First-principles data

## ordered AgSnSi0.5Ge0.5Se4 in C2
MACE-MPA-0 (machine-learned potential) results
remark: doubtful: the cell and its end members may not have kept one structure
mixing energy relative to AgSnSiSe4 and AgSnGeSe4 in the I-4 structure: 1.229 meV atom⁻¹